First-principles data

Within DFT-PBEsol, Na<sub>6</sub>OS<sub>5</sub> (space group P31m) (+1.2% (0001) biaxial strain) is found to have an out-of-plane strain ε<sub>⊥</sub> for the (0001) orientation of -0.286 %. Hf<sub>3</sub>N<sub>6</sub>Nb<sub>2</sub>Ti (space group P-3m1) (+1.5% (0001) biaxial strain) was studied in DFT-r2SCAN, where its out-of-plane strain ε<sub>⊥</sub> for the (0001) orientation equals -1.329 %. AlAsGaP (space group P3m1) (+0.5% (0001) biaxial strain) was studied in DFT-PBEsol, where its out-of-plane strain ε<sub>⊥</sub> for the (0001) orientation equals -0.224 %. WZ AsGa (-2.4% (0001) biaxial strain) was studied in DFT-PBE, where its out-of-plane strain ε<sub>⊥</sub> for the (0001) orientation equals 0.867 %.